Simulation summary

At the r2SCAN meta-GGA level, ScCuGe (#189) shows a compression modulus of 114 GPa.

According to r²SCAN+rVV10, AgP3Se6 (#5) has a compression modulus of 25 GPa.

According to r2SCAN meta-GGA, ScGaO3 (#33) has a compression modulus of 175 GPa.

At the r2SCAN meta-GGA level, ZrAuAl (#216) shows a compression modulus of 127 GPa.

According to r2SCAN meta-GGA, TiGe7O16 (#10) has a compression modulus of 249 GPa.

At the r2SCAN meta-GGA level, Al32O47 (C2) shows a compression modulus of 249 GPa.

At the r2SCAN meta-GGA level, Sr3AgHBrF3 (#59) shows a compression modulus of 41 GPa.

According to r2SCAN meta-GGA, wulfenite (PbMoO4) (I41/a) has a compression modulus of 76 GPa. Measurements on it find a bulk modulus of 72 GPa.

According to r2SCAN meta-GGA, Zr3Nb13 (Pm-3m) has a compression modulus of 150 GPa.

According to r²SCAN+rVV10, TlAgMn3Te4 (#46) has a compression modulus of 22 GPa.

According to r²SCAN+U+rVV10, Cu(BF4)F (P21/c) has a compression modulus of 22 GPa.

At the r2SCAN meta-GGA level, Ga4OSe5 (#1) shows a compression modulus of 33 GPa.

According to r²SCAN+U, FeSbO2F2 (#15) has a compression modulus of 70 GPa.

According to r²SCAN+U+rVV10, SnMoO2F6 (#38) has a compression modulus of 58 GPa.

At the r2SCAN meta-GGA level, CoSbS (cobalt sulfoantimonide) (#61) shows a compression modulus of 122 GPa.

According to r2SCAN meta-GGA, Er2O2(SO4) (#15) has a compression modulus of 142 GPa.